formula; space group; theory; remark; energy relative to the I-42m ordering [meV per atom]
Li2HgBr4; Ama2, #40; HISS; doubtful: it includes the strain energy of another functional's geometry; 17.45
LiCuAg2Cl4; Pmm2, #25; DFT (LDA); -; 0.258
ordered InAs0.25Sb0.75; Amm2, #38; PET-OMat-S (machine-learned potential); -; 6.624
Cu2GaAlSe4; Ama2, #40; DFT (LDA); doubtful: it includes the strain energy of another functional's geometry; 29.08
Cu2HgGeTe4; Ama2, #40; DFT-HSE06; doubtful: it includes the strain energy of another functional's geometry; 83.14
Cu2BiScSe4; Pmm2, #25; ωB97X; doubtful: it includes the strain energy of another functional's geometry; -2.050
MgGa2SiAs4; Ama2, #40; DFT (LDA); doubtful: it includes the strain energy of another functional's geometry; 40.50
MgBeZn2Se4; C2, #5; DFT-HSE06; -; 7.814
CuGa2Te4; C2, #5; MACE-MPA-0 (machine-learned potential); -; -14.12
Cu2CrSe4; C2, #5; r2SCAN+rVV10; doubtful: it includes the strain energy of another functional's geometry; 63.82
Ag3BiO4; P1, #1; DFT-HSE06; doubtful: it includes the strain energy of another functional's geometry; 23.15
Ni3GeS4; Pc, #7; DFT (LDA); doubtful: it includes the strain energy of another functional's geometry; 24.01
Mg2CuGaSe4; Aem2, #39; ωB97X; doubtful: it includes the strain energy of another functional's geometry; 14.78
BeCu2PbSe4; C2; DFT-HSE06; doubtful: it includes the strain energy of another functional's geometry; -9.621
CdHg2ZnS4; Ama2, #40; DFT-PBEsol; -; 14.71
AgCd2GaO4; Aem2, #39; BLYP; doubtful: it includes the strain energy of another functional's geometry; 25.27